HSE06@PBE gives In₂Ga₃AlAs₆ (No. 8) (+2% uniaxial strain along [100]) a theoretical band gap of 0.77 eV.
DFT (PBEsol) predicts that cubic EuNbO₃ (remark: doubtful) has a density of states N(E) averaged over approximately EF ± 0.2 eV of 0.312 states/eV per atom and a spin polarization ratio near the Fermi energy of 19.22 %.
DFT (PBEsol) predicts that Cu₂ZnO₄ (No. 88) (+0.5% biaxial strain in the (110) plane) has a volume per atom of 10.2 Å³/atom.
PET-OMat-S (machine-learned potential) predicts that Pt₂ZnSe₃ (No. 164) has a compression modulus of 65 GPa.